First-principles data

Task: estimate the rev-vdW-DF2 result for Ru(10-15) with adsorbed CH2NH2 (remark: this method missed its lab check).
Answer: formation energy relative to CH4(g), NH3(g) and H2(g) -0.31 eV

Q: What does optB88-vdW//rev-vdW-DF2 give for Al(CH3)Cl adsorbed on Al/Sc-terminated Al3Sc(111) (remark: the same calculation in rev-vdW-DF2 missed its lab check)?
A: The formation energy w.r.t. Al(s) + CH4(g) + HCl(g) + H2(g) is -1.90 eV.

Q: What does r²SCAN+rVV10//rev-vdW-DF2 give for Rh(C2H4)2Cp adsorbed on Rh(111) precovered with 12.7 H per nm² (lateral cell area: 1.57 nm²) (remark: the same calculation in rev-vdW-DF2 missed its lab check on clean surfaces; the slab's lower magnetic state isn't used)?
A: The formation energy (against Rh(C2H4)2Cp(g)) is -1.42 eV and the change in E_ads with respect to the pristine surface (positive = less strongly bound) is 0.36 eV.

Q: What does optB88-vdW//rev-vdW-DF2 give for Ni(111) with adsorbed CH3C(O)NCH (remark: the same calculation in rev-vdW-DF2 missed its lab check)?
A: The formation energy ΔEf with respect to gaseous CH4, NH3, H2O and H2 is 3.29 eV.

Task: estimate the optB88-vdW//rev-vdW-DF2 result for Mo(321) with adsorbed SiF (remark: the same calculation in rev-vdW-DF2 missed its lab check).
Answer: formation energy relative to HF(g), SiH4(g) and H2(g) -2.91 eV

Task: estimate the optB88-vdW//rev-vdW-DF2 result for the CH3CNCH3 adsorbate on the Ni/Si-terminated NiSi(111) facet (remark: the same calculation in rev-vdW-DF2 missed its lab check).
Answer: formation energy relative to CH4(g), NH3(g) and H2(g) 1.73 eV

Task: estimate the DFT-HSE06 result for one H sitting in an O vacancy of amorphous In-Ga oxide having In:Ga = 1:1 (averaged over 8 sites coordinated by 1 In and 2 Ga, EF at the CBM, referenced to ½O2 and ½H2) (remark: a learned potential made the glass; not checked against measurements; some of its traps are shallow in r2SCAN, and may ionise in a larger cell).
Answer: formation energy in charge state -1 4.80 eV

Q: What does DD-PBE0 give for interstitial O in amorphous InGaZnO4 of low density (5.24 g/cm³) (at a site where it rests at charge 0 as a peroxide ion, with O bonded to Zn at 1.96 Å, Zn at 2.10 Å, In at 2.23 Å, and O bonded to Zn at 2.01 Å, In at 2.32 Å, Fermi level at the conduction band minimum, against ½O2) (remark: a learned potential made the glass; not checked against measurements, and a related check on crystals missed; a single hole may be bound too weakly; one site in one model)?
A: The formation energy in charge state -1 is -0.30 eV.